1. C13H13BrCuN2O2 (space group P-1): HSE06 hybrid DFT computed band gap 2.4 eV
2. Fr₃As₂Br₉ (space group #164): r2SCAN + spin-orbit coupling valence spin splitting 0.00 meV, valence spin splitting coefficient α 0.00 eV Å, conduction spin splitting 0.00 meV, conduction spin splitting coefficient α 0.00 eV Å
3. C₁₁H₉CuIN₃O (space group #2): r2SCAN+rVV10 energy above hull 297 meV/atom, cohesive energy 4.96 eV/atom, density 2.13 g/cm³, formation energy with spin-orbit coupling -0.011 eV/atom
4. RbAc₅Te₈ (rubidium actinium telluride) (space group #82): r2SCAN+rVV10 formation energy -1.9 eV/atom
5. Cu2C2N3H2Br2 (space group C2/c): r2SCAN shifted to the HSE06 gap refractive index at 589 nm (at 60° from c) 0.44, refractive index at 589 nm (at 4° from b) 1.38, refractive index at 589 nm (at 19° from a) 1.99
6. Ba-Ca-Zn compound Ba₂CaZn₃ (space group #65): r2SCAN meta-GGA electrons per atom (filled shells, Ba 5p) 6.0, band centre from the Fermi level (filled shells, Ba 5p) -14.02 eV, electrons per atom (filled shells, Zn 3d) 10, band centre from the Fermi level (filled shells, Zn 3d) -7.19 eV
7. RaGdCuTe₃ (radium gadolinium copper telluride) (space group #63): r2SCAN+rVV10 electrons per atom (filled shells, Gd 5d) 2.0, electrons per atom (filled shells, Gd 4f) 7.1, band centre from the valence band top (filled shells, Gd 4f) -5.43 eV, electrons per atom (filled shells, Cu 3d) 9.8, band centre from the valence band top (filled shells, Cu 3d) -2.04 eV, electrons per atom (filled shells, Te 5s) 1.8
8. Tl₄TeBr₂ (space group #122): r2SCAN+rVV10 electron mass (in the ab plane) 0.27 m_e, electron mass (along c) 0.33 m_e
9. CuAgGe₂Te₄ (space group #42): r2SCAN+rVV10 unscreened plasma energy of free electrons 2.95 eV, least unscreened plasma energy over polarisations 1.10 eV, lowest plasmon 14.79 eV, sunlight absorbed by an opaque piece 61 %, daylight through a 10 nm film 51 %, width of hyperbolic range 0.76 eV
10. Zr-Cu-Au-Al compound Zr₂CuAu₃Al₂ (space group #156): r2SCAN meta-GGA colour CIELAB (L*) 76, colour CIELAB (a*) 0.00, colour CIELAB (b*) 0.00, colour CIELAB (C*) 0.00
11. Ba₂RuIr₃O₁₂ (barium ruthenium iridium oxide) (space group #8): r2SCAN meta-GGA formation energy -1.4 eV/atom
12. C24H24F6PS16 (space group P-1): r2SCAN+rVV10 states at the Fermi level 0.056 per eV per atom
13. Y₅Ta₂O₁₂ (yttrium tantalum oxide) (space group #12): r2SCAN meta-GGA mean Bader charge (Y) 2.25 e, mean Bader charge (Ta) 2.75 e, mean Bader charge (O) -1.40 e
14. C₂H₄CuN₈O₂ (space group #2): r2SCAN+rVV10 field gradient Vzz (Cu) -16.8 ×10²¹ V/m², field gradient's asymmetry (Cu) 0.54, quadrupole coupling size (Cu) 89.4 MHz, highest NQR line (Cu) 46.8 MHz
15. Ca-Mg-Ag-Ga compound CaMgAgGa₂ (space group #119): r2SCAN meta-GGA interband ε2 (3 eV) 6.8, interband ε2 (5 eV) 5.2
16. Ti-Cu-Ga compound Ti₄Cu₃Ga₂ (space group #12): r2SCAN meta-GGA electrons per atom (filled shells, Ga 4p) 2.9, band centre from the Fermi level (filled shells, Ga 4p) -2.93 eV